Simulation summary

With r²SCAN molecular dynamics, we obtain for one impact of a neutral 25 eV Ar atom on H-Si(110) with one Si-H bond on each topmost Si atom (0° incidence, line of flight 1.30 Å from H located 1.2 Å above the top and 1.31 Å from Si located at the top, surface temperature 0 K, depths relative to the host's highest atom, below positive) (remark: one trajectory, not a mean) a projectile kinetic energy at 365.3 fs of 1.98 eV.